Simulation summary

Cu$_8$Al$_3$ (C2/m, monoclinic) by r2SCAN+rVV10 → volume per atom 12.0 Å3/atom
Li8AgTa7O24 (P1) by r2SCAN meta-GGA → formation energy from the elements -2.51 eV atom⁻¹
CuMg$_2$InS$_4$ (I-42m, tetragonal) by r2SCAN meta-GGA → electronic part of the relative permittivity at the r²SCAN level 5.42
Ba$_2$MgC$_6$O$_6$N$_6$ (R-3, rhombohedral) by HSE06 hybrid DFT → theoretical electronic band gap 5.69 eV
NaCo2Al9 (P6/mmm, No. 191), (20-21) facet, ISPIN = 1 by r2SCAN meta-GGA → surface energy 1.33 J/m²
ordered Mg$_{0.2}$Hg$_{0.4}$Cd$_{0.4}$Te (I-4m2, tetragonal), Cl interstitial defect ($\mathrm{Cl_{i}}$) by the study of a defect in HSE06 (with r2SCAN+rVV10's lattice and size correction) → HSE06 donor ionization energy 0.56 eV, HSE06 defect acceptor level above the VBM 0.50 eV, deepest defect level from the nearest band edge (HSE06) 0.50 eV
Ti$_8$Pb (I4/mmm, tetragonal) by r2SCAN meta-GGA → elastic shear modulus 40 GPa, modulus of elasticity 107 GPa
ScCoSi (Pnma, orthorhombic), (101) face by r2SCAN meta-GGA → surface energy 1.58 J/m²